First-principles data

When a neutral Al antisite on the La site (AlLa) in La2Rh4AlGe3 [No. 115] (40-atom simulation cell) is calculated with r²SCAN, the density of states N(E) averaged over approximately EF ± 0.4 eV is 0.532 states/eV per atom.

We ran PET-OMAD-S (machine-learned potential) on the (001) rocksalt sodium chloride surface [No. 225] (slab thickness = 8.4 Å) and found that its specific surface energy is 0.17 J/m2. Experimentally, the (001) surface of NaCl (Fm-3m) has a surface energy of 0.3 J/m² ((001) face, extrapolated to 0 K, cleavage or contact angle).

When a neutral missing Te atom (VTe) (site 7 of 7) in Cd6ZnTe7 [No. 160] (42-atom host supercell, chemical potentials taken from the elemental phases) is calculated with PBEsol, the ΔEf is 2.47 eV.

We ran PET-OMAD-S (machine-learned potential) on Ag9Cu [P4/mmm] and found that its bulk modulus is 117 GPa.

When I replacing Te (ITe) (next to 3 Ge and 3 Sc) in a sheet of ScGeTe3 (1 in every 12 substituted) is calculated with r²SCAN, the density of states N(E) averaged over approximately EF ± 0.4 eV is 0.388 states/eV per atom.

We ran r²SCAN+D3(BJ) on the (110) NaAuC2 surface [No. 123] (slab thickness = 10.5 Å) and found that its calculated Eg is 1.64 eV.

When Y3Sc2 [No. 166] is calculated with rMS-RPBEl, the density of states N(E) averaged over approximately EF ± 0.2 eV is 1.656 states/eV per atom.

When TiV2Sn [No. 131] is calculated with LDA, the density of states N(E) averaged over approximately EF ± 0.4 eV is 1.469 states/eV per atom.

We ran r²SCAN+SOC on Y2SnC [No. 166] and found that its density of states N(E) averaged over approximately EF ± 0.4 eV is 0.274 states/eV per atom.

When the (010) SrMn2F6 surface [No. 12] (slab thickness = 8.1 Å) is calculated with HSE06 (remark: not the ground state), the magnetic moment per atom is 1.11 μ_B/atom.

We ran PBEsol on the (110) B2 neptunium monotelluride surface (slab thickness = 7.8 Å) and found that its nearest-neighbor distance averaged over all atoms is 3.136 Å, its slab thickness d between the centres of the outermost atoms is 5.505 Å and its shortest nearest-neighbor distance is 3.063 Å.

We ran r²SCAN on the (010) Ba6PtS5 surface [No. 12] (slab thickness = 13.4 Å) and found that its E_vac − E_CBM is 1.86 eV.

When neutral interstitial O (O_i) in LaSc2O4 [No. 227] (56-atom host supercell, chemical potentials taken from the elemental phases) is calculated with HSE06 (remark: doubtful: it includes the strain energy of another functional's geometry), the ΔEf is -8.06 eV.

When the (001) WCr2 surface [No. 139] (slab thickness = 8.8 Å) is calculated with PBEsol+DMFT, the maximum PM-phase persistent d-shell moment is 2.213 μ_B and the maximum instantaneous local moment of a d shell is 2.932 μ_B.

When the (10-10) barium zirconate surface [No. 167] (slab thickness = 6.8 Å) is calculated with HSEsol, the ionization potential is 6.52 eV.

When the (10-10) surface of HfZr2 [P6/mmm] (8.6 Å film) is calculated with r²SCAN+D3(BJ)-ATM, the E_vac − EF is 3.22 eV.

When WRh5 [P-62m] is calculated with PBEsol, the density of states N(E) averaged over approximately EF ± 0.2 eV is 1.043 states/eV per atom, the Hill shear modulus is 141.3 GPa, the Young's modulus (Voigt–Reuss–Hill average) is 368.1 GPa, the elastic tensor component C11 is 515.2 GPa, the elastic tensor component C12 is 211.4 GPa and the elastic tensor component C13 is 193.6 GPa.

We ran MACE-MPA-0+D3(BJ) (machine-learned potential) on the (100) In3Al2Sb5 surface [No. 119] (slab thickness = 9.0 Å) and found that its specific surface energy is 0.61 J/m2.

We ran SevenNet-l3i5 (machine-learned potential) on alpha-lithium iridate and found that its volume is 9.4 Å³ per atom.

When Y replacing Sn (YSn) (site 1 of 2) in iron distannide [No. 69] (1 in every 24 substituted) is calculated with r²SCAN+rVV10, the density of states N(E) averaged over approximately EF ± 0.4 eV is 0.459 states/eV per atom, the DOS spin polarization near EF is -0.02 %, the net magnetic moment of the simulation cell (spin only) is 0.764 μ_B and the maximum site-projected spin moment is 2.601 μ_B.

We ran r²SCAN+rVV10 on L12 PtNi3 [Pm-3m] and found that its density of states N(E) averaged over approximately EF ± 0.4 eV is 1.129 states/eV per atom, its DOS spin polarization near EF is -72.80 % and its maximum site-projected spin moment is 0.904 μ_B.

We ran PBEsol on the (100) tetragonal thallium monosulfide surface [No. 140] (slab thickness = 7.7 Å) and found that its E_vac − E_CBM is 4.43 eV.

We ran r²SCAN+D3(BJ) on the (110) Ti4AgAl5 surface [No. 123] (slab thickness = 6.0 Å) and found that its E_vac − EF is 4.18 eV.

When the (10-11) Ir2PdSn4 surface [No. 166] (slab thickness = 10.8 Å) is calculated with r²SCAN+D3(BJ)-ATM, the density of states N(E) averaged over approximately EF ± 0.2 eV is 0.537 states/eV per atom.